Calculated properties

PBEsol on HSE06 geometries gives Se_Si-Niᵢ in c-Si (charge +1, spin 1/2, about Cs symmetry, nucleus: Si with 4 Si at 2.35 to 2.36 Å, 5.8 Å from the atom with the most spin, mean of 2 alike) (remark: probably depends on the cell's size) a net spin within the atom's Voronoi cell of 0.007 electrons. PBEsol on HSE06 geometries gives Ga_As-v_As in zinc blende GaAs (charge +2, spin 1/2, about Cs symmetry, nucleus: Ga with 4 Ga at 2.35 to 2.46 Å, part of the defect and with the most spin) (remark: probably depends on the cell's size) a net spin within the atom's Voronoi cell of 0.167 electrons. r2SCAN on HSE06 geometries gives Ga_Si-Mg_Si in 4H-SiC (4H polytype, charge -1, spin 1, on the hexagonal site of Si and the quasi-cubic site of Si, about C1 symmetry, nucleus: Si with 4 C at 1.85 to 1.89 Å, 3.76 Å from the atom with the most spin) (remark: the ground state is unsure) a net spin within the atom's Voronoi cell of 0.001 electrons. r2SCAN on HSE06 geometries predicts that a W_Ge center in alpha-Ge (at the measured lattice, charge -1, spin 1/2, about D2d symmetry, nucleus: Ge with 1 W at 2.45 Å and 3 Ge at 2.45 to 2.46 Å, 2.45 Å from the atom with the most spin, mean of 4 alike) has a net spin within the atom's Voronoi cell of 0.005 electrons. HSE gives Ge on La's site next to a vacancy of O in hexagonal La2O3 (space group P-3m1) (charge 0, spin 1/2, on the O site with 4 La at a mean 2.39 Å, about Cs symmetry, nucleus: La with 7 O at 2.40 to 2.74 Å, 5.59 Å from the atom with the most spin) (remark: this charge is never the stable one) a net spin within the atom's Voronoi cell of 0.002 electrons and an integrated d spin density inside the atomic PAW sphere of 0.001 electrons. PBEsol on HSE06 geometries predicts that C_Si-Hf_Si in beta-Si₃N₄ (charge -3, spin 1/2, about C1 symmetry, nucleus: Si with 4 N at 1.70 to 1.74 Å, 2.6 Å from the atom with the most spin) has a net spin within the atom's Voronoi cell of 0.021 electrons. PBEsol on HSE06 geometries gives substitutional vanadium on the Ti site in tetragonal SrTiO₃ (charge 0, spin 1/2, about C1 symmetry, nucleus: V with 6 O at 1.75 to 2.02 Å, part of the defect and with the most spin) (remark: some of the distortion may be the host's own) a net spin within the atom's Voronoi cell of 0.728 electrons. PBEsol on HSE06 geometries gives Al_Hf-Sc_Hf in ferroelectric orthorhombic HfO₂ (charge -1, spin 1/2, about C1 symmetry, nucleus: Hf with 7 O at 2.03 to 2.29 Å, 2.29 Å from the atom with the most spin) (remark: this charge is never the stable one; the electron may be partly the host's own) a net spin within the atom's Voronoi cell of -0.005 electrons. PBEsol on HSE06 geometries predicts that Ca_Y-N_O in cubic Y₂O₃ (space group Ia-3) (charge +1, spin 1/2, on the Y site with 6 O at a mean 2.28 Å, about C1 symmetry, nucleus: Y with 6 O at 2.24 to 2.35 Å, 5.01 Å from the atom with the most spin) has a net spin within the atom's Voronoi cell of 0.001 electrons. DD-PBE0 on HSE06 geometries predicts that Ag on Ti's site in rutile TiO2 (space group P42/mnm) (charge -2, spin 1/2, about C2h symmetry, nucleus: Ti with 6 O at 1.81 to 2.03 Å, 2.95 Å from the atom with the most spin, mean of 2 alike) has a net spin within the atom's Voronoi cell of -0.006 electrons. HSE predicts that Al_Si-Sn_Si in alpha-quartz SiO₂ (space group P3₂21) (charge 0, spin 1/2, about C1 symmetry, nucleus: Sn with 4 O at 1.89 to 1.98 Å, part of the defect, 1.98 Å from the atom with the most spin) (remark: HSE06, which gave the structure, may spread the hole too far) has a net spin within the atom's Voronoi cell of -0.007 electrons, a l = 0 projected spin population in the atom's PAW sphere of -0.007 electrons, a PAW-sphere p spin population of the atom of -0.012 electrons, an integrated d spin density inside the atomic PAW sphere of 0.006 electrons and a f-projected spin magnetization within the atom's PAW sphere of 0.004 electrons. r2SCAN on HSE06 geometries gives Pt on C's site in C (space group Fd-3m) (charge -2, spin 1, about C3v symmetry, nucleus: C with 3 C at 1.47 to 1.50 Å and 1 Pt at 1.89 Å, 1.89 Å from the atom with the most spin, mean of 3 alike) (remark: the ground state is unsure) a net spin within the atom's Voronoi cell of 0.230 electrons. DD-PBE0 on HSE06 geometries gives F_O-Zn_Al in α-Al₂O₃ (charge -1, spin 1/2, about C1 symmetry, nucleus: Al with 5 O at 1.83 to 2.00 Å, 3.27 Å from the atom with the most spin) (remark: this charge is never the stable one) a net spin within the atom's Voronoi cell of 0.185 electrons. HSE gives Li_Ga-Si_Ga in monoclinic Ga₂O₃ (charge 0, spin 1/2, on the Ga site with 4 O at a mean 1.84 Å and the Ga site with 4 O at a mean 1.84 Å, about C1 symmetry, nucleus: Si with 4 O at 1.60 to 1.67 Å, part of the defect, 4.64 Å from the atom with the most spin) a net spin within the atom's Voronoi cell of 0.000 electrons. r2SCAN on HSE06 geometries gives C_O-Mg_Zr in monoclinic ZrO₂ (space group P2₁/c) (charge -1, spin 1/2, on the O site with 3 Zr at a mean 2.09 Å, about C1 symmetry, nucleus: Zr with 6 O at 2.05 to 2.29 Å and 1 C at 2.61 Å, 2.61 Å from the atom with the most spin) (remark: this charge is never the stable one) a net spin within the atom's Voronoi cell of 0.092 electrons. DD-PBE0 on HSE06 geometries gives W_Hf-Y_Hf in ordered Hf₀.₅Zr₀.₅O₂ (space group Pc) (polar orthorhombic phase, Hf and Zr in alternate (001) planes, charge 0, spin 1/2, about C1 symmetry, nucleus: Y with 7 O at 2.15 to 2.36 Å, part of the defect, 3.8 Å from the atom with the most spin) a net spin within the atom's Voronoi cell of 0.002 electrons.